DFT results

According to MACE-MPA-0+D3(BJ) (machine-learned potential), the indium gallium selenide In3GaSe4 in Pm has a formation energy of -0.52 eV per atom.

According to PBEsol, hexagonal Cl3La has a formation energy of -2.50 eV per atom. In experiments on Cl3La (P63/m), the formation enthalpy is -263.6 kcal/mol (298 K).

At the PBEsol level, a neutral N monovacancy (VN) (next to 3 Hf and 3 Ti) in hafnium titanium nitride HfTi2N3 in P-3m1 (24-atom cell, from the pure elements) (remark: doubtful) shows a formation energy of 3.16 eV.

According to HSE06@PBE, the (010) Ge3STe2 surface in Cm (4.0 Å film) has a calculated smallest direct gap of 1.285 eV.

According to LAK, a substitutional S impurity at the N site (SN) in Al2NP in P3m1 (1 in 9) (remark: doubtful: it includes the strain energy of another functional's geometry) has a substitution energy of 0.43 eV.

At the r2SCAN level, a substitutional C impurity at the N site (CN) in HLi4N in I41/a (1 in 10) shows a net spin moment of the cell of 1 μB and a largest spin moment on one atom of 0.484 μB.

According to PBEsol, a neutral Al monovacancy (VAl) (site 6 of 6) in Al6AsP2Sb3 in Pmm2 (48-atom cell) has a mean outward shift of the defect site's first shell of neighbours of -0.265 Å and a largest shift of a host atom of 0.476 Å.

According to MACE-MPA-0+D3(BJ) (machine-learned potential), GeO8Si2Sn in P3 (remark: doubtful: the cell and its end members may not have kept one structure) has an energy of mixing from GeSi3O8 and GeSn3O8 in the P3 structure of 3.266 meV/atom.

According to PBE, the (110) chalcopyrite As2SiZn surface (7.9 Å film) has an ionization potential of 5.06 eV.

At the r2SCAN level, the magnesium zinc tin oxide Mg3ZnSn2O8 in Pm shows a hole mass (harmonic mean over directions) of 3.767 m_e.

At the RPBE level, a neutral N vacancy (site 1 of 2) in Sc2AlN3 in Immm (30-atom cell, from the pure elements) (remark: doubtful: it includes the strain energy of another functional's geometry) shows a formation energy of 2.85 eV.

According to HSE06, the (11-20) GeMg2Se3 surface in P-3m1 (3.9 Å film) has a calculated band gap of 2.96 eV.

At the MACE-MPA-0 (machine-learned potential) level, the titanium palladium nickel silicide Ti2PdNiSi2 in Pmc21 shows a shear modulus (Hill average) of 79.55 GPa, a Young's modulus (Hill average) of 204.4 GPa, a highest zone-centre vibration of the computed cell of 358.7 cm⁻¹, a Poisson's ratio (Hill average) of 0.285, a longitudinal speed of sound in a polycrystal of 6.513 km/s and a transverse speed of sound in a polycrystal of 3.573 km/s.

At the PBE level, W2MoSi6 in Fmmm shows a volume of 13.6 Å³ per atom.

According to PBEsol, a (11-20)-oriented surface of Co-Al compound CoAl in P-6m2 (4.1 Å film) (remark: doubtful) has a spin polarisation near the Fermi level of -52.13 %.

According to r2SCAN+rVV10, a neutral Si monovacancy (VSi) in Ge3Si in P-4m2 (32-atom cell, Si-rich) (remark: doubtful: it includes the strain energy of another functional's geometry) has a formation energy of 3.20 eV.